Calculated properties

Calculations on Ca-Si co-doped h-BN-like AlN (25% Ca, 25% Si of cation sites), constrained to be planar (zero stress, one Al24Ca12Si12N48 special quasirandom structure (SQS)) with HSE06 on r2SCAN+rVV10 geometries (remark: this method missed its lab check) yield a computed band gap Eg (counting any defect levels) of 3.06 eV.
With rev-vdW-DF2, we obtain for the bond scission of adsorbed MoOI that gives MoI* and O* on molybdenum (111) (remark: this method missed its lab check) a barrier height from the adsorbed reactant to the transition state of 0.89 eV.